Calculated properties

tetragonal Y2Hg2In [P4/mbm, #127] by DFT-r2SCAN => volume 25 Å³ per atom
rhombohedral HfZrTi2N4 [R3m, #160] by PET-OMat-S (machine-learned potential) => lowest optical phonon at the zone centre (negative if imaginary) 108.9 cm⁻¹
tetragonal ZrIr6Al [P4/mmm, #123] by DFT-HSE06 => formation energy -0.7 eV per atom
LaNbO4 [I41/a] by DFT-PBEsol => formation energy -3.2 eV per atom
triclinic selenious anhydride (SeO2) [P1, #1] by r2SCAN+D3(BJ) => shear modulus (Hill average) 13.21 GPa, Young's modulus (Hill average) 33.22 GPa, Poisson's ratio (Hill average) 0.257
cubic Zr6CuSn [Pm-3, #200] by DFT-r2SCAN => volume 21 Å³ per atom
tetragonal NaAlSe2 [I-42d, #122], +0.8% uniaxial strain along [110] by SCAN+rVV10 => calculated band gap 3.3 eV
trigonal polonium (Po) [P3221, #154] by PBEsol+SOC (remark: doubtful: it relaxed to a cell whose proportions differ from the given one's by over 8%) => density of states within about 0.2 eV of the Fermi level 0.612 states/eV per atom, mean Fermi velocity 7.634 10⁵ m/s
tetragonal MgNi8 [I4/mmm, #139], spins ferromagnetic by N12 (remark: doubtful: it includes the strain energy of another functional's geometry) => formation energy 0.0 eV per atom
tetragonal SrAg4Ge3 [P4/mmm, #123] by HSE12s+SOC => calculated band gap 0.0 eV
cubic CaCoZn3 [Pm-3m, #221], at 15 GPa by PBEsol+U+SOC => density of states within about 0.2 eV of the Fermi level 0.398 states/eV per atom
trigonal AgCu4In3 [P3m1, #156] by AM05 => density of states within about 0.2 eV of the Fermi level 0.334 states/eV per atom
cubic Au3Cu [Pm-3m, #221], -1% biaxial strain in the (111) plane by DFT-r2SCAN => mean in-plane stress, positive in tension -1.565 GPa
trigonal Zr3TaSn2 [P-3m1, #164] by HSE12 => density of states within about 0.2 eV of the Fermi level 0.312 states/eV per atom
trigonal Mg3Cu2Zn2P4 [P-3m1, #164], -0.8% uniaxial strain along [11-20] by PET-MAD-S 1.6 (machine-learned potential) => volume 16 Å³ per atom
tetragonal VAu6Zn [P4/mmm, #123] by DFT-PBEsol => formation energy 0.0 eV per atom
orthorhombic fluorotribromomethane (CBr3F) [Pnma, #62], at 6 GPa by HSE06+D3 => volume 20 Å³ per atom
hexagonal CsSrSb [P63/mmc, #194] by DFT (LDA) => elastic constant C33 46.77 GPa, elastic constant C44 24.03 GPa, Poisson's ratio (Hill average) 0.211, longitudinal speed of sound in a polycrystal 3.301 km/s, transverse speed of sound in a polycrystal 1.998 km/s, elastic Debye temperature 199.3 K
monoclinic SrGaTaO5 [C2/c, #15] by DFT-r2SCAN => calculated smallest direct gap 4.160 eV
orthorhombic Mg2PSb3 [Cmc21, #36] by DFT-r2SCAN => formation energy -0.1 eV per atom
cubic Co3BSn [Pm-3m, #221] by MACE-MPA-0 (machine-learned potential) => volume 12 Å³ per atom
InNi4Ga3 [R-3m], +3% uniaxial strain along [11-20] by DFT-PBEsol => density of states within about 0.2 eV of the Fermi level 0.432 states/eV per atom, energy relative to the unstrained cell 3.900 meV/atom, uniaxial stress, positive in tension 3.435 GPa
rhombohedral KTiTe2 [R3m, #160] by DFT-PBEsol => elastic constant C12 15.64 GPa, elastic constant C13 25.11 GPa, elastic constant C33 69.55 GPa, elastic constant C44 22.85 GPa, largest spin moment on one atom 0.854 μB, Poisson's ratio (Hill average) 0.252
monoclinic Ti4PAsSb2 [P2/m, #10] by PET-OMAD-S (machine-learned potential) => shear modulus (Hill average) 49.94 GPa, Young's modulus (Hill average) 130.1 GPa, Poisson's ratio (Hill average) 0.302, longitudinal speed of sound in a polycrystal 5.357 km/s, transverse speed of sound in a polycrystal 2.852 km/s, elastic Debye temperature 360.1 K